| compound | case | functional | remark | heat of reaction at 298 K (ΔH) [eV] |
|---|---|---|---|---|
| reaction Ru(acac)2(CO)2(g) + 25/2 O2(g) → Ru(s) + 12 CO2(g) + 7 H2O(g) | acac: acetylacetonate | ωB97M-V with measured sublimation enthalpies | this method missed its lab check | -54.04 |
| the reaction Mo((CH3)3CN)2Cl2(g) + 2 Zn(C2H5)2(g) → Mo(s) + 2 Zn(C2H5)Cl(g) + 2 CH3C(CH2)CH3(g) + 2 C2H4(g) + 2 H2(g) + N2(g) | - | ωB97M(2) with measured sublimation enthalpies | the same calculation in ωB97M-V missed its lab check | 1.33 |